Simulation summary

[HSE] β-Ga₂O₃, V_{O}–Ti_{Ga} complex, CN(Ga site) = 6 O at 2.00 Å on average, CN(O site) = 3 Ga at 1.87 Å on average, total moment 0 μ_B in the +1 charge state and 1 μ_B in the 0 charge state (remark: the pair isn't bound at some charges; the host also self-traps holes; such values missed their lab check): full width at half maximum of the emission band at 0 K for hole capture at charge 0 = 0.53 eV
[r2SCAN ΔSCF on r2SCAN+rVV10 geometries] (0001)-oriented α-Al₂O₃ with its surface hydroxylated to 15.3 bridging OH per nm², C atom (in C9H21O3Ti; bonded to H, O and 2 C; one of 3 alike) of the adsorbed product of the step O-H* + Ti(OiPr)4 → O-Ti(OiPr)3* + iPrOH, θ = 0.73 nm⁻² (remark: not checked against measurements; the product may have lower forms): initial-state part of the C 1s shift (relative to C bonded to H, O and 2 C in gaseous Ti(OiPr)4) = -0.64 eV
[r²SCAN] 4H-SiC, Hᵢ–Si_{C} complex, at the h site of C, total magnetic moment 0 μ_B for q = +1 and 1 μ_B for q = 0, metastable configuration for q = +1 (remark: one charge is never the lowest (negative U); one vibration describes it poorly; from an extrapolated curve; such barriers missed their lab check, and real ones can be far lower): ΔEb for electron capture, q = +1 (classical, from potential energy curves along the configuration coordinate) = 0.08 eV, Marcus barrier height for electron trapping at the defect with charge +1 = 0.01 eV, activation barrier for capture of a hole at charge 0, Marcus model = 0.04 eV
[HSE] anatase TiO₂ in I4₁/amd, No. 141, N_{O}–Mg_{Ti} complex, charge 0, spin 1/2, about Cs symmetry, nucleus: Mg with 5 O at 1.95 to 2.09 Å, part of the defect, 2.71 Å from the atom with the most spin (remark: the isotropic part lacks core polarization): ²⁵Mg A-tensor eigenvalue closest to zero = -0.20 MHz, ²⁵Mg HFC principal component Aii (middle in magnitude) = 0.25 MHz, ²⁵Mg HFC principal component Aii (largest in magnitude) = 0.28 MHz
[r²SCAN] Hf in P63/mmc, Mo migration by the vacancy mechanism, on Hf's site, paired with a vacancy of Hf (remark: this method missed its lab check on differences between solutes): activation energy of diffusion with equilibrium vacancies = 3.04 eV, Ea for diffusion at constant cv = 0.52 eV
[HSE] diamond cubic Si, Se_{Si}–Se_{Si} complex, charge +1, spin 1/2, about D3d symmetry, nucleus: Si with 4 Si at 2.35 to 2.36 Å, 3.86 Å from the atom with the most spin, mean of 6 alike (remark: probably depends on the cell's size; sensitive to the k-mesh): Voronoi atomic spin population ρ = 0.006 electrons, s-orbital spin population in the atom's PAW sphere = 0.002 electrons
[ωB97X-D3(BJ)] transition state of the gas-phase protolysis Ru(C2H5)Cp(CO)2 + CH3SH → Ru(C2H5)(CH3S)(CO)2 + CpH, singlet-state reaction: imaginary frequency magnitude = 1141 1/cm, sum of Hirshfeld atomic charges Σq over the fragment from reactant 1 = -0.02 e
[PBEsol on r2SCAN geometries] interstitially incorporated Na in amorphous Ru₄₆W₂₈N₂₆, optimized from starting points in the largest free-volume pockets, avg. over sites (remark: not checked against measurements; a learned potential made the glass; the glass settled further at some sites): solution energy referenced to bulk Na = 0.69 eV
[rev-vdW-DF2] SiH3Cl adsorbed on Ni/Si-terminated NiSi(111) precovered with 1.9 dmap per nm², 1.54 nm² cell, dmap: 1-dimethylamino-2-propoxide (remark: this method missed its lab check on clean surfaces; the layer has a lower arrangement that the search missed; the clean surface's cell may differ in width; it binds differently on the clean surface): shift in adsorption energy vs. the clean surface (positive if weaker) = -0.31 eV
[r2SCAN molecular dynamics] pristine Cu(111) after an uptake of 4.6 O atoms nm⁻², recoil ejection of CuO from the surface, CuO kicked as a unit along the outward surface normal, shared ligands included, bound by 9 Cu-Cu and 2 O-Cu bonds, Cu 1.10 Å below the topmost atom, 0.66 nm² supercell, T = 0 K, one 7.869 eV recoil trajectory: Δr_max of the slab atoms as the ejected CuO comes clear = 0.31 Å
[HISS] interstitial carbon near the 4H-SiC(0001)/Al₂O₃ interface, 3.1 Å into the amorphous Al2O3 from interface 1, the Si face, (0001), of 4H-SiC against Al2O3, bonded to 1 Al + 2 O at charge +2, bonded to 4 Al at charge -4, Fermi level at the VBM of 4H-SiC, against graphite (remark: one site in one model; includes a wider rearrangement of the stack; its depth differs with its charge; not checked against measurements): E_form(q = -2) = 8.61 eV
[HSE] zinc-blende GaAs in F-43m, Au on Ga's site, charge +1, spin 3/2, about C3v symmetry, nucleus: Au with 4 As at 2.51 to 2.53 Å, part of the defect and with the most spin (remark: transition-metal guests' couplings missed their lab check; the ground state is unsure; the orbital term is left out, and may be large): smallest-magnitude principal value of the ¹⁹⁷Au hyperfine tensor = -49.2 MHz, principal component of the ¹⁹⁷Au HFC tensor with the middle absolute value = -52.0 MHz, largest-magnitude ¹⁹⁷Au hyperfine A-tensor eigenvalue = -52.0 MHz, ¹⁹⁷Au isotropic hyperfine constant, core-polarization contribution = -12.8 MHz
[optB86b-vdW] antiparallel bilayer of GaSe-type AlTe midway between AbbA BaaB and AbbA CbbC stacking, atomic planes listed from the bottom, A/B/C for anions and a/b/c for cations (remark: not checked against measurements; sensitive to the choice of valence shells): E − E(AbbA BaaB) = 17.72 meV per unit cell, interlayer separation measured between the facing planes of atoms = 3.618 Å
[ωB97X-D3(BJ)] the transition state of the gas-phase protolysis WBr5 + CH3CH(CH3)OH → W(CH3CH(CH3)O)Br4 + HBr, doublet path: breaking W–Br bond length = 2.76 Å, MBO(W–Br) for the breaking bond = 0.51, breaking H–O bond length = 1.38 Å, MBO(H–O) for the breaking bond = 0.22, W···O separation in the nascent bond = 1.93 Å, Mayer bond order between the bond-forming W and O atoms = 0.90
[r²SCAN] orthorhombic Ni₂Si in Pnma, No. 62, P at a vacancy trap on the Ni sublattice, lowest in energy of the symmetry-distinct Ni sites, P–Ni coordination number 8, one Si atom shifted from Si site to Ni site: shortest phosphorus-nickel distance = 2.15 Å, P–vacancy distance (vacancy on the nearest ideal Si site) = 0.25 Å
[harmonic transition-state theory on optB88-vdW//rev-vdW-DF2] reaction Ir(EtCp)(chd)* → Ir(chd)* + (EtCp)* on Ir(111) precovered with 5.6 NH per nm², 1.61 nm² cell, chd: 1,3-cyclohexadiene (remark: the same calculation in rev-vdW-DF2 missed its lab check on clean surfaces' barriers; the layer rearranges into a lower form than its reference; counts from the reactant's rearranged layer; the top may be too high, as its layer is in a higher form than the reactant's; the search may have missed a lower arrangement of the layer; the path may rise further; only an estimate, as no saddle converged; may be too fast, as any rise to the separated fragments isn't counted): decadic logarithm of the forward rate coefficient in s⁻¹ at 200 °C = -2.3, decadic logarithm of the forward rate coefficient in s⁻¹ at 300 °C = 0.3, decadic logarithm of the forward rate coefficient in s⁻¹ at 400 °C = 2.1
[r2SCAN+rVV10] otherwise clean GaSb(110) surface, reaction AsH3(g) + Cl* → AsH2* + HCl(g) (exchange with a surface group; the molecule's H atom bonds to the surface group's Cl atom, and the rest of the molecule stays on the surface) at a surface Ga atom, H* on an Sb next to the site, 1.58 nm² cell (remark: not checked against measurements): Ea from the adsorbed state = 0.84 eV, transition-state energy relative to the separated reactants = 0.05 eV, backward barrier from the adsorbed products = 0.05 eV, overall reaction barrier, maximum energy rise from any state to a subsequent state, including product desorption = 1.35 eV
[HSE06 on r2SCAN geometries] a-InGaO (In:Ga = 1:1), O atom (bonded to 1 In and 2 Ga; 1.74 Å from the defect) at an O vacancy holding two H (charge +2; as one H on metal and a hydroxyl; the missing O was bonded to 3 Ga; nearest metals Ga at 1.9 Å, Ga at 2.0 Å, Ga at 2.4 Å, In at 3.3 Å and Ga at 3.3 Å) (remark: such values missed their lab check; a learned potential made the glass): ¹⁷O quadrupolar coupling constant C_Q = -3.44 MHz
[rev-vdW-DF2//r2SCAN+rVV10] HCOOH adsorbed on bare wurtzite-phase ZnO(101̄0), molecular adsorption, coverage 0.75 nm⁻² (remark: at best metastable, as a reacted form is lower in r2SCAN+rVV10): adsorption energy (negative if bound) = -0.86 eV
[r²SCAN] 3C-SiC (space group F-43m) doped with 3.0×10²¹ cm⁻³ Ti occupying 6.25% of the Si sites, periodic neutral impurities, r2SCAN lattice of the undoped host, spin-orbit coupling neglected (remark: not checked against measurements): v_doped/v_undoped (conduction band velocity, supercell folding corrected, at the filling level for one electron per dopant) = 0.80, conduction-band unfolding weight at the nominal Fermi energy for one electron per impurity = 66 %, projection of the conduction band onto Ti atoms at the Fermi energy for one electron per dopant atom = 37 %, host CB weight on the substitution site before doping (at EF for one electron per dopant) = 4.7 %
[rev-vdW-DF2//r2SCAN+rVV10] unpassivated GaP(110) surface, etch step (*P)2(*PH)GaCl → the surface without it + GaCl(g) (GaCl leaving; once the site has reacted with 1 HCl), 1.25 nm² slab cell (remark: not checked against measurements): energy change of reaction through to fully separated products = 2.52 eV, desorption energy (E_des) of the gas-phase product = 0.98 eV
[r2SCAN ΔSCF on r2SCAN+rVV10 geometries] fluorinated m-HfO₂(001) with 7.6 bridging F/nm², surface Hf atom (bonded to 4 O and 2 F, and to C of the adsorbate; 1.1 Å below the adsorbate-free surface's top heavy atom) beside intact adsorbed SiMe3(NHSiMe3), θ = 0.95 nm⁻² (remark: its lab check passed, but had no case like this; one of several forms of this termination; the surface is metastable, as it has a lower form; its calibration, in a metal, may not carry over; less sure, as electrons probably drifted into a level that the hole pulls down; less sure for a transition metal in a compound): EB(Hf 4f7/2) (adsorbate-free surface E_vac = 0, calibrated to one experimental line) = 22.69 eV
[RPBE//rev-vdW-DF2] Co(CH3C(O)CC(CH3)O)(acac) adsorbed on Co/Si-terminated CoSi2(110), acac: acetylacetonate (remark: the same calculation in rev-vdW-DF2 missed its lab check): formation energy relative to Co(s), CH₄(g), H₂O(g) and H₂(g) = 13.34 eV
[r²SCAN] a-InGaZnO (In:Ga:Zn = 1:2:1), O atom (bonded to 1 In and 2 Ga; 3.66 Å from the defect) at an O vacancy holding one H (charge -1; as H on metal; the missing O was bonded to 1 In, 1 Ga and 1 Zn; nearest metals Zn at 1.7 Å, Ga at 1.9 Å, In at 2.6 Å, Ga at 3.0 Å and Ga at 3.4 Å) (remark: not checked against measurements; a learned potential made the glass; it may ionize in a larger cell; metals trap two of the electrons, and in HSE06 such forms are almost never as stable as charge +1; without the cell's charged background, about 0.2 eV higher per unit of positive charge; with the core hole its sign may differ): initial-state O 1s core-level shift (CLS) from the mean O binding energy in the defect-free film = 0.19 eV, initial-state O 1s core-level binding energy shift relative to the same atom in the defect-free structure = -0.09 eV
[LC-ωPBE-D3(BJ)/SMD//B3LYP-D4] transformation of CH₃C(O)OOH plus GeF(OH)(GeH₃)₂ into CH₃COOH plus GeF(OH)(GeH₃)(OGeH₃) under aqueous conditions, purely implicit solvation in pure water, undissociated molecules at 1 M (remark: checked against only a few measurements): ΔG of reaction (25 °C) = -379.3 kJ/mol
[r²SCAN] In₂O₃ in the amorphous phase, In atom (bonded to 6 O; to 5 O without the defect; 2.38 Å from the defect) at interstitial H (charge -1; as a hydroxyl; nearest metals In at 2.4 Å, In at 2.6 Å, In at 2.6 Å, In at 2.9 Å and In at 2.9 Å) (remark: such values missed their lab check, which had only other elements; a learned potential made the glass; it may ionize in a larger cell; metals trap two of the electrons, and in HSE06 such forms are almost never as stable as charge +1; includes a lasting rearrangement of the glass): QCC C_Q for In-115 = 295 MHz, η (EFG) = 0.83
[HSE06 on r2SCAN geometries] a-InZnO (In:Zn = 1:5), Zn atom (bonded to 4 O; 3.36 Å from the defect) at interstitial H (charge -1; as H on metal; nearest metals Zn at 1.7 Å, Zn at 1.7 Å, Zn at 1.9 Å, Zn at 3.1 Å and Zn at 3.2 Å) (remark: such values missed their lab check; a learned potential made the glass; usually not the lowest form at this charge): electric quadrupole interaction constant C_Q(⁶⁷Zn) = 32.7 MHz
[PBEsol + Kubo-Greenwood] cubic RuAl in Pm3̄m, No. 221, random substitution of aluminum by vanadium, 2.8 defects per 100 lattice sites, i.e. 6% of the Al sublattice, static lattice, directionally averaged: residual (zero-temperature) resistivity = 11.9 uOhm cm, residual electrical resistivity normalized by defect concentration = 4.2 μΩ cm per % of sites
[PBE0-D3(BJ) on r2SCAN+rVV10 geometries] GeSe glass, reaction Ge-Se + H2 → Ge-H + H-Se of one molecule with one Ge-Se bond, for one 2.48 Å bond between the attacked Ge (bound to 2 Se, 2 Ge) and the leaving Se (bound to 2 Ge, bond angle 86°), selected for a low-energy transition state (remark: the same calculation in r2SCAN+rVV10 missed its lab check on reaction energies; a learned potential made the glass; other bonds change too): reaction energy relative to the gas-phase molecule and the pristine glass (negative = exothermic) = 0.28 eV
[HSE06-D3(BJ)] bare MgO(100), band of the symmetric C-H stretch of CH3 bonded to Si (2 modes per cell) at the reacting site after the step SiMe3(NMe2) → SiMe3* + NMe2*, 1.4 nm² cell (remark: not checked against measurements; the product may have lower forms): integrated IR absorption intensity per cell, polarised along the surface normal = 0.6 km/mol
[harmonic transition-state theory on rev-vdW-DF2] reaction Ru(Me-amd)2(CO)2* → Ru(CH3NC(CH3)NCH2)(Me-amd)(CO)2* + H* on Ru(10-15) precovered with 11.8 H per nm², 1.69 nm² cell, Me-amd: N,N'-dimethylacetamidinate (remark: this method missed its lab check on clean surfaces' barriers; an adsorbed state may be short-lived; may be too fast, as any rise to the separated fragments isn't counted): decadic logarithm of the forward rate coefficient in s⁻¹ at 200 °C = 5.0, decadic logarithm of the forward rate coefficient in s⁻¹ at 300 °C = 6.5, decadic logarithm of the forward rate coefficient in s⁻¹ at 400 °C = 7.6
[GGA-PBEsol] cubic Nb in Im3̄m, No. 229, substitutional Mo (Nb site) at the 1/2⟨111⟩ dislocation of edge character, 1/2⟨111⟩(110) slip system, dislocation line along ⟨112⟩, one defect every 8.0 Å along the dislocation: shortest bond length of Mo at the dislocation core = 2.50 Å, Loewdin partial charge of the molybdenum atom at the dislocation core = 0.08 e, distance from the dislocation core center to the most stable site = 1.9 Å, excess Voronoi volume of its most stable site in the clean dislocation core = -3.3 %